hafnium monocarbide (#186), -1.5% isotropic strain within the (0001) plane by WC => theoretical VBM–CBM gap 0.7 eV
Ti3SnC4 (#215) by PET-OMat-S (machine-learned potential) => Hill-averaged shear modulus G_H 41.42 GPa, E_VRH 113.4 GPa, elastic modulus C11 184.7 GPa, elastic modulus C12 123.5 GPa, elastic modulus C44 50.68 GPa
Co3Ni3PdZn (P4mm), -1.5% biaxial strain in the (110) plane by DFT-PBEsol => out-of-plane strain ε_⊥ for the (110) orientation 1.817 %
RuWN2 (#123), in the ZrWN2 lattice by r²SCAN+rVV10 => theoretical VBM–CBM gap 0.0 eV